First-principles data

Calculations on Li2TeBr4I2 in I4/m with PBEsol yield a formation energy per atom of -0.88 eV per atom. With r2SCANh, we obtain for InGa3P2Sb2 in P-4m2 (-3% biaxial strain in the (001) plane, other dimensions held) a theoretical minimum direct band gap of 1.031 eV. With r2SCAN, we obtain for iridium monosilicide (IrSi) in P4/nmm a near-Fermi-level density of states (DOS, window half-width ≈ 0.2 eV) of 0.607 states/eV per atom. With rev-vdW-DF2, we obtain for Ta2GaC in R3m a near-Fermi-level density of states (DOS, window half-width ≈ 0.2 eV) of 0.352 states/eV per atom and an average band velocity magnitude at E_F of 5.364 10⁵ m/s. Calculations on Mo3S3Se2Te in Cm with r2SCAN (remark: doubtful: it includes the strain energy of another functional's geometry) yield a formation energy per atom of -0.78 eV per atom. With PBEsol, we obtain for Sr2Ge4Sb3As in Cm a formation energy per atom of -0.33 eV per atom. Calculations on Ti2TaBi in P4/mmm with LDA yield a formation energy per atom of -0.17 eV per atom. Calculations on ordered Mg0.5Hg0.5S in R-3m (at 4 GPa) with HLE17 yield a theoretical energy gap of 1.85 eV. Calculations on BaSrI2Cl2 in R3m with PBEsol yield a CBM effective mass of 0.77 m_e. With PBEsol, we obtain for NaKSe in P4/nmm a CBM effective mass of 0.24 m_e. Calculations on Ta4Ti3 in P6/mmm with PBEsol+DMFT yield a theoretical energy gap of 0.00 eV. With PET-OMat-S (machine-learned potential), we obtain for Ti2VSi2 in P4/mbm a frequency of the highest optical mode at Γ in the computed cell of 478.5 cm⁻¹. Calculations on Mo2PtAu in Cmmm (on the lattice of Nb2PtAu) with PBEsol yield a near-Fermi-level density of states (DOS, window half-width ≈ 0.2 eV) of 1.003 states/eV per atom, an average band velocity magnitude at E_F of 3.455 10⁵ m/s, an isotropically averaged Drude plasma energy of 5.656 eV and an orientationally averaged ρλ figure of merit of 7.543 10⁻¹⁶ Ω m². Calculations on Ti2MoNi in P4/mmm with PBEsol (remark: doubtful) yield an average band velocity magnitude at E_F of 2.844 10⁵ m/s. Calculations on Mg5ZnS2Te4 in P3m1 with LDA (remark: doubtful: it includes the strain energy of another functional's geometry) yield a formation energy per atom of -0.93 eV per atom. With PBEsol, we obtain for Sr2ScBiO6 in I4/m a formation energy per atom of -2.51 eV per atom.